DFT results

Within the study of adsorption in HSE06 (starting from r2SCAN's structures), the (011) face of BaGd2ZnO5 (barium gadolinium zinc oxide) (space group Pnma) is found to have an adsorption energy E_ads of OH calculated with the HSE06 hybrid functional of 0.54 eV.
The (130) face of Nd-Mg-Ni compound NdMg5Ni (space group Cmcm) was studied in the study of adsorption in HSE06 (starting from r2SCAN's structures), where its adsorption energy E_ads of OH calculated with the HSE06 hybrid functional equals -1.82 eV, its E_ads(Cl) from HSE06 equals -2.30 eV and its HSE06 adsorption energy difference E_ads(Cl) − E_ads(OH) equals -0.476 eV.
Within the study of adsorption in HSE06 (starting from r2SCAN's structures), the (100) surface of GaV3O9 (space group C2/c) is found to have an adsorption energy E_ads of OH calculated with the HSE06 hybrid functional of 1.35 eV.
Within the study of adsorption in HSE06 (starting from r2SCAN's structures), the (110) face of Pr-Ir-Zn compound PrIr2Zn9 (space group I4_1/amd) is found to have an adsorption energy E_ads of OH calculated with the HSE06 hybrid functional of -0.93 eV, an E_ads(Cl) from HSE06 of -1.74 eV and a HSE06 adsorption energy difference E_ads(Cl) − E_ads(OH) of -0.818 eV.
The (01-12) face of 3R-copper aluminum oxide was studied in the study of adsorption in HSE06 (starting from r2SCAN's structures), where its adsorption energy E_ads of OH calculated with the HSE06 hybrid functional equals 0.91 eV.
Within the study of adsorption in HSE06 (starting from r2SCAN's structures), the (10-2) face of La2FeO5 (lanthanum iron oxide) (space group P2_1/c) is found to have an adsorption energy E_ads of OH calculated with the HSE06 hybrid functional of 1.69 eV.
The (001) surface of TaNbO4 (space group C2/m) was studied in the study of adsorption in HSE06 (starting from r2SCAN's structures), where its adsorption energy E_ads of OH calculated with the HSE06 hybrid functional equals -0.94 eV.
Within the study of adsorption in HSE06 (starting from r2SCAN+rVV10's structures), the (10-11) face of Mo3Se4 (molybdenum selenide) (space group R-3) is found to have an adsorption energy E_ads of OH calculated with the HSE06 hybrid functional of 0.29 eV, an E_ads(O) from HSE06 of 0.70 eV and a HSE06 adsorption energy difference E_ads(O) − E_ads(OH) of 0.42 eV.
Within the study of adsorption in HSE06 (starting from r2SCAN's structures), the (130) face of ZrTi2S (zirconium titanium sulfide) (space group Cmcm) is found to have an adsorption energy E_ads of OH calculated with the HSE06 hybrid functional of -2.43 eV, an E_ads(Cl) from HSE06 of -2.83 eV and a HSE06 adsorption energy difference E_ads(Cl) − E_ads(OH) of -0.402 eV.
The (111) surface of SrBiO3 (space group P21/c) was studied in the study of adsorption in HSE06 (starting from r2SCAN's structures) (remark: at this coverage), where its adsorption energy E_ads of OH calculated with the HSE06 hybrid functional equals 1.14 eV.
The (001) surface of CuAu5Si (space group P4/mmm) was studied in the study of adsorption in HSE06 (starting from r2SCAN's structures), where its adsorption energy E_ads of OH calculated with the HSE06 hybrid functional equals -1.00 eV, its E_ads(O) from HSE06 equals 0.62 eV and its HSE06 adsorption energy difference E_ads(O) − E_ads(OH) equals 1.62 eV.
Within the study of adsorption in HSE06 (starting from r2SCAN's structures), the (212) surface of Hf7N8 (space group P-1) is found to have an adsorption energy E_ads of OH calculated with the HSE06 hybrid functional of -1.68 eV.
The (110) face of dilead molybdate (space group C2/m) was studied in the study of adsorption in HSE06 (starting from r2SCAN's structures), where its adsorption energy E_ads of OH calculated with the HSE06 hybrid functional equals 1.93 eV.
Within the study of adsorption in HSE06 (starting from r2SCAN's structures), the (100) face of LTT La2NiO4 is found to have an adsorption energy E_ads of OH calculated with the HSE06 hybrid functional of 0.14 eV.
Within the study of adsorption in HSE06 (starting from r2SCAN's structures), the (100) surface of Pr2VSbO8 (space group I-4m2) is found to have an adsorption energy E_ads of OH calculated with the HSE06 hybrid functional of 2.27 eV.
The (10-11) face of Hf-Be-Al compound Hf2BeAl3 (space group R-3m) was studied in the study of adsorption in HSE06 (starting from r2SCAN's structures), where its adsorption energy E_ads of OH calculated with the HSE06 hybrid functional equals -1.53 eV, its E_ads(Cl) from HSE06 equals -1.94 eV and its HSE06 adsorption energy difference E_ads(Cl) − E_ads(OH) equals -0.408 eV.
The (110) face of CaNbO4 (calcium niobium oxide) (space group P-1) was studied in the study of adsorption in HSE06 (starting from r2SCAN's structures), where its adsorption energy E_ads of OH calculated with the HSE06 hybrid functional equals 0.87 eV.
Within the study of adsorption in HSE06 (starting from r2SCAN's structures), the (010) face of N1 Si1 Zr3 (space group Cmcm) is found to have an adsorption energy E_ads of OH calculated with the HSE06 hybrid functional of -2.471 eV.
The (110) face of Ba1 O6 Sr1 W1 Zn1 (space group F-43m) was studied in the study of adsorption in HSE06 (starting from r2SCAN's structures), where its adsorption energy E_ads of OH calculated with the HSE06 hybrid functional equals 0.78 eV.
The (101) face of trirutile Al2TeO6 was studied in the study of adsorption in HSE06 (starting from r2SCAN's structures), where its adsorption energy E_ads of OH calculated with the HSE06 hybrid functional equals 1.94 eV.
The (001) face of ZrTi3As2 (zirconium titanium arsenide) (space group I4mm) was studied in the study of adsorption in HSE06 (starting from r2SCAN's structures), where its adsorption energy E_ads of OH calculated with the HSE06 hybrid functional equals -1.68 eV, its E_ads(Cl) from HSE06 equals -2.44 eV and its HSE06 adsorption energy difference E_ads(Cl) − E_ads(OH) equals -0.762 eV.
The (001) face of KLaTiO4 (potassium lanthanum titanium oxide) (space group P4/nmm) was studied in the study of adsorption in HSE06 (starting from r2SCAN's structures), where its adsorption energy E_ads of OH calculated with the HSE06 hybrid functional equals 2.51 eV.
The (100) face of Ba2Ta2O7 (barium tantalum oxide) (space group Cmcm) was studied in the study of adsorption in HSE06 (starting from r2SCAN's structures), where its adsorption energy E_ads of OH calculated with the HSE06 hybrid functional equals 1.08 eV.
The (0001) face of nickel stannate (space group R-3) was studied in the study of adsorption in HSE06 (starting from r2SCAN's structures), where its adsorption energy E_ads of OH calculated with the HSE06 hybrid functional equals 1.47 eV.